First-principles data

DFT (PBE) predicts that orthorhombic LiO$_6$RbTa$_2$ (Amm2, #38) (-2% biaxial strain in the (001) plane) has an energy relative to the unstrained cell of 11.62 meV/atom and a mean in-plane stress, positive in tension of -6.987 GPa.
PET-OMAD-S (machine-learned potential) predicts that SrPbTi2O6 (Fm-3m) (-1.5% uniaxial strain along [111]) has an energy relative to the unstrained cell of 2.175 meV/atom and a uniaxial stress, positive in tension of -3.958 GPa.
MACE-MPA-0 (machine-learned potential) predicts that monoclinic N$_2$OTiZr (Cm, #8) (+1.6% uniaxial strain along [100]) has an energy relative to the unstrained cell of 0.920 meV/atom and a uniaxial stress, positive in tension of 1.629 GPa.
SevenNet-l3i5 (machine-learned potential) predicts that hexagonal AuBiSr (P6$_3$/mmc, #194) (+1% biaxial strain in the (10-10) plane, other dimensions held) has an energy relative to the unstrained cell of 1.468 meV/atom and a mean in-plane stress, positive in tension of 0.742 GPa.
DFT (PBEsol) gives a free-standing 2D crystal of ZrTe$_5$ (zirconium pentatelluride) (+2.4% biaxial strain in its plane) an energy relative to the unstrained cell of 10.70 meV/atom and a mean in-plane stress, positive in tension of 1.583 N/m.
GFN1-xTB (tight binding) gives monoclinic AlGa$_3$P$_4$ (Cm, #8) (+2% biaxial strain in the (010) plane, other dimensions held) an energy relative to the unstrained cell of 8.814 meV/atom and a mean in-plane stress, positive in tension of 3.042 GPa.
DFT (PBE) predicts that a free-standing 2D crystal of HgSeSnTe (+1.5% uniaxial strain in its plane, at right angles to a shortest lattice vector) has an energy relative to the unstrained cell of 1.464 meV/atom and a uniaxial stress, positive in tension of 0.711 N/m.
DFT (PBE) predicts that monoclinic Si$_3$Sn$_2$ (Cm, #8) (-2% biaxial strain in the (001) plane) has an energy relative to the unstrained cell of 7.966 meV/atom and a mean in-plane stress, positive in tension of -2.275 GPa.
DFT (PBEsol) gives Cd4SSe2Te (P3m1) (+2% biaxial strain in the (0001) plane) an energy relative to the unstrained cell of 4.906 meV/atom and a mean in-plane stress, positive in tension of 1.496 GPa.
PET-MAD-S 1.6 (machine-learned potential) gives Mg2CdZnS4 (I-42m) (-2.4% biaxial strain in the (001) plane) an energy relative to the unstrained cell of 5.096 meV/atom and a mean in-plane stress, positive in tension of -1.554 GPa.
CHGNet 0.3.0 (machine-learned potential) predicts that La3FeAl2O9 (P-3m1) (+5.4% shear strain between [1-100] and [11-20]) has an energy relative to the unstrained cell of 6.732 meV/atom and a shear stress of 4.537 GPa.
DFT (PBE) predicts that cubic potassium niobium oxide (-2.25% biaxial strain in the (110) plane) has an energy relative to the unstrained cell of 16.43 meV/atom and a mean in-plane stress, positive in tension of -8.818 GPa.
optB88-vdW gives SiO2 (P6222) (+2.4% biaxial strain in the (10-10) plane) an energy relative to the unstrained cell of 9.140 meV/atom and a mean in-plane stress, positive in tension of 4.285 GPa.
PET-OMAD-S (machine-learned potential) predicts that tetragonal La$_2$Pd$_3$Pt$_3$ (P$\bar{4}$m2, #115) (+2% biaxial strain in the (100) plane) (remark: doubtful) has an energy relative to the unstrained cell of -4.928 meV/atom and a mean in-plane stress, positive in tension of 1.151 GPa.
PET-OMat-S (machine-learned potential) gives rhombohedral Ge$_3$Sn (R3m, #160) (+4.5% shear strain between [0001] and [1-100]) an energy relative to the unstrained cell of 4.404 meV/atom and a shear stress of 1.179 GPa.
DFT-LDA gives trigonal LaYS$_3$ (lanthanum yttrium sulfide) (P3m1, #156) (-0.5% uniaxial strain along [11-20]) an energy relative to the unstrained cell of 0.049 meV/atom and a uniaxial stress, positive in tension of -0.133 GPa.
DFT (PBEsol) predicts that tetragonal Fe$_2$NiPt (P4mm, #99) (+3% uniaxial strain along [001]) (remark: doubtful) has an energy relative to the unstrained cell of 6.609 meV/atom.
SevenNet-l3i5 (machine-learned potential) predicts that rhombohedral CNNb$_2$ (R$\bar{3}$m, #166) (-2.25% biaxial strain in the (0001) plane) has an energy relative to the unstrained cell of 13.19 meV/atom and a mean in-plane stress, positive in tension of -8.461 GPa.
r2SCAN+D3(BJ) gives monoclinic MoReS$_8$Ta$_2$ (Cm, #8) (+2.4% biaxial strain in the (100) plane, other dimensions held) an energy relative to the unstrained cell of 17.24 meV/atom and a mean in-plane stress, positive in tension of 6.211 GPa.
DFT (PBEsol) predicts that NaAu2 (Fd-3m) (-1.5% biaxial strain in the (001) plane) (remark: doubtful: it includes the strain energy of another functional's geometry) has an energy relative to the unstrained cell of -3.632 meV/atom.
MACE-MPA-0 (machine-learned potential) predicts that cubic AuInMnNi (F$\bar{4}$3m, #216) (+2.25% shear strain between [110] and [001]) has an energy relative to the unstrained cell of 1.137 meV/atom and a shear stress of 0.997 GPa.
PET-OMat-S (machine-learned potential) predicts that tetragonal CoNiO$_6$Sr$_2$ (P4/mmm, #123) (-1.2% biaxial strain in the (100) plane) has an energy relative to the unstrained cell of 2.470 meV/atom and a mean in-plane stress, positive in tension of -2.863 GPa.
DFT-LDA gives tetragonal BiO$_2$Y$_2$ (I4/mmm, #139) (+0.75% biaxial strain in the (001) plane) an energy relative to the unstrained cell of 1.336 meV/atom and a mean in-plane stress, positive in tension of 1.515 GPa.
DFT (PBEsol) gives rhombohedral Mg$_2$O$_6$SiTi (R3, #146) (+2% uniaxial strain along [0001]) (remark: doubtful: it includes the strain energy of another functional's geometry) an energy relative to the unstrained cell of 5.840 meV/atom.